Computed values

CaTiPt6 (P4/mmm) by PET-OMat-S (machine-learned potential) (remark: without LO-TO splitting) -> ω_max(Γ) 257 1/cm
TiAg4GeS6 (Cm, no. 8), at 8 GPa by DFT (r2SCAN) -> calculated band gap 0.00 eV
Sr2Ca2SiGe (P-4m2, no. 115) by PET-MAD-S 1.6 (machine-learned potential) -> C44 16.07 GPa, Poisson's ratio ν_H in the Hill approximation 0.235, longitudinal sound speed in the polycrystalline material 4.681 km s⁻¹, S-wave velocity of the polycrystalline material 2.754 km s⁻¹, elastic-constant Debye temperature T_D 280.9 K
W2CdSrO8 (I-4, no. 82) by GAM -> hole eff. mass (directional harmonic avg.) 2.771 m_0